When Ti$_{4}$W$_{3}$Al (Pmmm, #47) is calculated with GGA-PBEsol (remark: without LO-TO splitting), the highest zone-center phonon frequency is 345 cm-1.
When Ba$_{3}$CaRu$_{2}$O$_{9}$ (P$\bar{3}$m1, #164) is calculated with AM05, the density of states within about 0.4 eV of the Fermi level is 0.618 states/eV per atom.